First-principles data

At the HSE06-D3(BJ)//r2SCAN+rVV10 level, the reaction Hf* + 4 CH3OH(g) → Hf vacancy holding 4 H + Hf(OCH3)4(g) at a top Hf atom (originally bonded to 6 O) on bare m-HfO2(-111) surface (surface unit cell of 1.31 nm²) (remark: r2SCAN+rVV10 missed its lab check on which materials etch) shows a ΔE_rxn per atom removed (overall reaction) of -0.40 eV. At the ωB97M-V//r2SCAN+rVV10 level, the reaction Al* + 3 F* + TMEDA(g) → Al vacancy + AlF3(TMEDA)(g) (TMEDA = tetramethylethylenediamine) at a top Al atom (originally bonded to 3 O and 3 F) on fluorinated α-Al2O3 (0001) surface with an F coverage of 15.3 nm⁻² (surface unit cell of 1.37 nm²) (remark: not checked against measurements) shows a ΔE_rxn per atom removed (overall reaction) of 2.43 eV. According to rev-vdW-DF2//r2SCAN+rVV10, the reaction Co* + 2 Cl* + Hacac(g) → CoCl(acac)(g) + HCl(g) at the added Co atom (originally bonded to 4 Cl) on CoCl2(10-14) + 1 CoCl2 unit (surface unit cell of 1.49 nm²) (remark: r2SCAN+rVV10 missed its lab check on which materials etch) has a ΔE_rxn per atom removed (overall reaction) of 0.96 eV. At the ωB97M-V//r2SCAN+rVV10 level, the reaction Hf* + 4 F* + 3 Hhfac(g) → Hf vacancy + HfF(hfac)3(g) + 3 HF(g) at a top Hf atom (originally bonded to 6 F) on HfF4(100) (1.52 nm² cell) (remark: r2SCAN+rVV10 missed its lab check on which materials etch) shows a ΔE_rxn per atom removed (overall reaction) of 2.92 eV.